Simulation summary

According to r2SCAN+rVV10, TiAg3S4 in P-43m has a real part of the dielectric function at 633 nm of 4.4 and an imaginary part of the dielectric function at 633 nm of 0.95.
According to r2SCAN, Y2PdSn in Amm2 has a real part of the dielectric function at 633 nm of 0.92 and an imaginary part of the dielectric function at 633 nm of 18.
According to r2SCAN, AlAu4AgSc2 in R-3m has a real part of the dielectric function at 633 nm of -9.3 and an imaginary part of the dielectric function at 633 nm of 7.2.
At the r2SCAN level, Sn3AgRh4La2 in P-4m2 shows a real part of the dielectric function at 633 nm of -1.0 and an imaginary part of the dielectric function at 633 nm of 19.
According to r2SCAN, HfRhIr in P63/mmc has a real part of the dielectric function at 633 nm of 8.5 and an imaginary part of the dielectric function at 633 nm of 21.
According to r2SCAN, Al2Ir2NiCrZr2 in P-4m2 has a real part of the dielectric function at 633 nm of 11 and an imaginary part of the dielectric function at 633 nm of 22.
According to r2SCAN, Li4Pd3Si in R32 has a real part of the dielectric function at 633 nm of -3.6 and an imaginary part of the dielectric function at 633 nm of 13.
At the r2SCAN level, Sc3RhGa2 in P4/mmm shows a real part of the dielectric function at 633 nm of -1.6 and an imaginary part of the dielectric function at 633 nm of 23.
According to r2SCAN, Au6BaSb2 in P4/mmm has a real part of the dielectric function at 633 nm of -0.18 and an imaginary part of the dielectric function at 633 nm of 15.
According to r2SCAN, AlAu2 in Cmc21 has a real part of the dielectric function at 633 nm of -19 and an imaginary part of the dielectric function at 633 nm of 36.
According to r2SCAN, Au2Pd2Sr3Si4 in Immm has a real part of the dielectric function at 633 nm of -6.0 and an imaginary part of the dielectric function at 633 nm of 9.8.
At the r2SCAN level, Ti2CoPt in P4/mmm shows a real part of the dielectric function at 633 nm of -0.05 and an imaginary part of the dielectric function at 633 nm of 18.
At the r2SCAN level, ZrHfAs in Pnma shows a real part of the dielectric function at 633 nm of 1.7 and an imaginary part of the dielectric function at 633 nm of 19.
According to r2SCAN+rVV10, InSbTe2 in R3m has a real part of the dielectric function at 633 nm of -1.9 and an imaginary part of the dielectric function at 633 nm of 47.
According to r2SCAN, RhBaGe in P21/c has a real part of the dielectric function at 633 nm of 1.7 and an imaginary part of the dielectric function at 633 nm of 11.
According to r2SCAN, Pt6Pd5Sb in Immm has a real part of the dielectric function at 633 nm of -15 and an imaginary part of the dielectric function at 633 nm of 22.
At the r2SCAN level, Zn2Pd3Zr in P-3m1 shows a real part of the dielectric function at 633 nm of -1.9 and an imaginary part of the dielectric function at 633 nm of 10.
At the r2SCAN level, Au5Ga2Ge2 in C2/m shows a real part of the dielectric function at 633 nm of -19 and an imaginary part of the dielectric function at 633 nm of 22.
At the r2SCAN level, Sc4NS2 in Cmmm shows a real part of the dielectric function at 633 nm of -1.6 and an imaginary part of the dielectric function at 633 nm of 10.
According to r2SCAN, Sc5Al2Sb in I4/mcm has a real part of the dielectric function at 633 nm of -2.8 and an imaginary part of the dielectric function at 633 nm of 15.
At the r2SCAN level, Zn7Ir4La3 in C2/m shows a real part of the dielectric function at 633 nm of -1.7 and an imaginary part of the dielectric function at 633 nm of 24.
According to r2SCAN, Mo2AsS2 in P21/m has a real part of the dielectric function at 633 nm of 13 and an imaginary part of the dielectric function at 633 nm of 10.
According to r2SCAN+rVV10, ScYSb in I4/mmm has a real part of the dielectric function at 633 nm of 3.8 and an imaginary part of the dielectric function at 633 nm of 8.1.
According to r2SCAN, PtIrNb6 in Pm-3 has a real part of the dielectric function at 633 nm of -6.8 and an imaginary part of the dielectric function at 633 nm of 38.